trigonal ordered In₀.₅Ga₀.₅S₀.₂₅Se₀.₇₅ (P3m1), Br on the S site (Br_S), 1-in-4 replacement by vdW-DF-cx (remark: doubtful: the moment doesn't fit the electron count, so bands are partly filled on this k-mesh) → total magnetic moment per cell 0.666 μB, maximum spin magnetic moment on a single atom 0.099 μB
BaAu2O4 (I41/a), neutral Ba vacancy, 28-atom cell by PBE+D3 → total magnetic moment per cell 0.000 μB, maximum spin magnetic moment on a single atom 0.000 μB
InGa2PAs2 (P3m1), Si substituting for Ga (next to 1 As and 3 P), 1 in 8 by PBE (remark: doubtful) → total magnetic moment per cell 0.328 μB, maximum spin magnetic moment on a single atom 0.036 μB
monoclinic HfS₃ (P2₁/m), vanadium on the Hf site, doped at 1 in 8, biaxially strained by +1.5% in the (001) plane by PBE+D3(BJ) → total magnetic moment per cell 1 μB, maximum spin magnetic moment on a single atom 1.048 μB
trigonal RbCs₅Cl₆ (P3̄m1), neutral Cl-site vacancy (V_Cl) (site 1 of 3), supercell of 36 atoms by r2SCAN+D3(BJ)-ATM (remark: doubtful) → total magnetic moment per cell 1 μB
beta-Si₃N₄, neutral Si-site vacancy (V_Si), supercell of 28 atoms by r2SCAN+D3(BJ) → total magnetic moment per cell 4 μB, maximum spin magnetic moment on a single atom 0.724 μB
trigonal ordered WSe₁.₅Te₀.₅ (P3m1), P on the Te site (P_Te), x_P = 25% by r2SCAN+rVV10 (remark: doubtful: the moment doesn't fit the electron count, so bands are partly filled on this k-mesh) → total magnetic moment per cell 0.689 μB, maximum spin magnetic moment on a single atom 0.136 μB
Mg2TiGeO6 (R3), neutral Mg vacancy (site 2 of 2), 40-atom cell by PBE → total magnetic moment per cell 2 μB, maximum spin magnetic moment on a single atom 0.311 μB
rhombohedral InYN₂ (R3̄m), neutral Y-site vacancy (V_Y), supercell of 28 atoms by r²SCAN → total magnetic moment per cell 3 μB, maximum spin magnetic moment on a single atom 0.263 μB
trigonal Ga₅InAs₅Sb (P3m1), neutral antisite Sb on the Ga sublattice (Sb_Ga) (site 5 of 5), supercell of 36 atoms by LDA (remark: doubtful) → total magnetic moment per cell 0.367 μB, maximum spin magnetic moment on a single atom 0.034 μB
α-BeCl2 (Ibam), Se substituting for Cl, 25% Se by LDA → total magnetic moment per cell 1 μB, maximum spin magnetic moment on a single atom 0.404 μB
monoclinic Si₂CO₆ (C2), neutral H interstitial (Hᵢ), supercell of 36 atoms by PBEsol → total magnetic moment per cell 1 μB
monoclinic Nb₂YLaO₈ (C2), Ti on the Nb site (Ti_Nb) (site 2 of 2), 1-in-4 replacement by LDA (remark: doubtful: the moment doesn't fit the electron count, so bands are partly filled on this k-mesh) → total magnetic moment per cell 0.841 μB, maximum spin magnetic moment on a single atom 0.107 μB
monoclinic ordered Ga₀.₅Al₀.₅N (Cm), neutral Al-site vacancy (V_Al) (site 3 of 3), supercell of 24 atoms by r²SCAN (remark: doubtful) → total magnetic moment per cell 3 μB
monoclinic ZnSiO₃ (C2/m), N on the O site (N_O) (next to 2 Si and 1 Zn), 1-in-18 replacement by PBE → total magnetic moment per cell 1 μB, maximum spin magnetic moment on a single atom 0.570 μB
SiGe5N8 (Pm), neutral Ge vacancy (site 1 of 5), 28-atom cell by PBEsol → total magnetic moment per cell 4 μB, maximum spin magnetic moment on a single atom 0.370 μB
hexagonal CdCsBr₃ (P6₃/mmc), Sb on the Cd site (Sb_Cd), 1-in-6 replacement by SCAN (remark: doubtful) → total magnetic moment per cell 1 μB
monoclinic ordered Ga₁.₅Al₀.₅O₃ (Cm), neutral Ga-site vacancy (V_Ga) (site 1 of 3), supercell of 30 atoms by PBE → total magnetic moment per cell 2.999 μB, maximum spin magnetic moment on a single atom 0.418 μB
monoclinic Al₂Ga₂BP₅ (Cm), neutral Ga-site vacancy (V_Ga) (site 1 of 2), supercell of 30 atoms by PBE (remark: doubtful) → total magnetic moment per cell 0.187 μB, maximum spin magnetic moment on a single atom 0.040 μB
monoclinic SiGe₂N₄ (P2₁/m), Al on the Si site (Al_Si), 1-in-4 replacement by PBE+D3 (remark: doubtful: the moment doesn't fit the electron count, so bands are partly filled on this k-mesh) → total magnetic moment per cell 0.778 μB, maximum spin magnetic moment on a single atom 0.194 μB
orthorhombic LiCl (Immm), Se on the Cl site (Se_Cl), doped at 1 in 27, biaxially strained by +1.5% in the (110) plane by r2SCAN+rVV10 → total magnetic moment per cell 1 μB, maximum spin magnetic moment on a single atom 0.491 μB
fergusonite NbYO₄ (C2/c), N on the O site (N_O) (4-fold site), x_N = 3.12% by PBEsol → total magnetic moment per cell 1 μB, maximum spin magnetic moment on a single atom 0.491 μB
monoclinic HfO₂ (P2₁/c), H on the O site (H_O) (3-fold site), 1-in-16 replacement by PBE → total magnetic moment per cell 1 μB, maximum spin magnetic moment on a single atom 0.119 μB
trigonal Ca₂AsCl (P3m1), neutral As-site vacancy (V_As), supercell of 36 atoms by HSE06@PBE (remark: doubtful: a single step from semilocal orbitals may not be sound here) → total magnetic moment per cell 1 μB, maximum spin magnetic moment on a single atom 0.021 μB
tetradymite-type Sb2SeTe2 (R-3m), Ti substituting for Sb, 12.5% Ti by LDA (remark: doubtful: the moment doesn't fit the electron count, so bands are partly filled on this k-mesh) → total magnetic moment per cell 0.837 μB, maximum spin magnetic moment on a single atom 0.763 μB
tetragonal ordered Mg₀.₅Zn₀.₅O (P4̄m2), neutral Zn-site vacancy (V_Zn), supercell of 32 atoms by PBEsol → total magnetic moment per cell 2 μB, maximum spin magnetic moment on a single atom 0.268 μB
PdF2-type MgF₂, O on the F site (O_F), 1-in-16 replacement by revPBE → total magnetic moment per cell 1 μB, maximum spin magnetic moment on a single atom 0.836 μB
monoclinic Sn₁₅Os₃O₁₄ (Cm), neutral Sn-site vacancy (V_Sn) (site 5 of 11), supercell of 32 atoms by PBEsol (remark: doubtful) → total magnetic moment per cell 0.464 μB, maximum spin magnetic moment on a single atom 0.072 μB
monoclinic ordered Ga₁.₅Al₀.₅BP₃ (Cm), neutral Ga-site vacancy (V_Ga) (site 1 of 2), supercell of 36 atoms by PBEsol (remark: doubtful) → total magnetic moment per cell 0.000 μB, maximum spin magnetic moment on a single atom 0.000 μB
rhombohedral ordered SnSe₀.₅S₁.₅ (R3̄m), As on the S site (As_S), 1-in-12 replacement by optB88-vdW → total magnetic moment per cell 0.952 μB, maximum spin magnetic moment on a single atom 0.395 μB
tetragonal NbMnLiO₄ (P4₃22), neutral Li-site vacancy (V_Li), supercell of 28 atoms by PBE → total magnetic moment per cell 19 μB, maximum spin magnetic moment on a single atom 4.256 μB
orthorhombic Al₂Co₃GeO₈ (Imm2), neutral Co-site vacancy (V_Co) (4-fold site), supercell of 28 atoms by HSE03 → total magnetic moment per cell 3 μB, maximum spin magnetic moment on a single atom 2.475 μB